Computed values

rhombohedral Cd₃HgSe₂Te₂ (R3m, No. 160), -2% (101̄0) biaxial strain
functional: HSE06
theoretical direct band gap: 0.606 eV
strain energy: 5.836 meV/atom
average in-plane stress (tensile positive): -1.381 GPa

triclinic C₆Cl₈O₄ (P1̄, No. 2), pressure: 3 GPa
functional: r2SCAN+D4
theoretical direct band gap: 2.452 eV

Hf3Ru2Ni (I4/mmm), I4/mmm order with 67% unlike pairs
functional: vdW-DF-C09
mean density of states in a window of roughly ±0.4 eV centred on E_F: 0.654 states/eV per atom

monoclinic intermetallic Au₂InGa₄ (C2/m, No. 12)
functional: PBEsol
theoretical band-gap energy: 0.0 eV

orthorhombic silver copper gallium sulfide (AgCu₂GaS₄) (Pmn2₁, No. 31)
functional: PBEsol+DMFT
long-time d-shell moment in the paramagnet (maximum over sites): 0.030 μ_B
maximum equal-time d-shell moment: 0.463 μ_B
quasi-particle mass in units of the bare band mass: 1.016

trigonal yttrium lutetium scandium oxide (Y₃LuSc₂O₉) (P3m1, No. 156)
functional: PBEsol
m_e*: 1.59 m0

monoclinic strontium tin hydride (Sr₂SnH₈) (C2/m, No. 12)
functional: r2SCAN
median photon energy hν for optical transitions: 6.737 eV

rhombohedral Ge₂BiNbO₆ (R3, No. 146)
functional: r2SCAN+rVV10
m_e*: 2.00 m0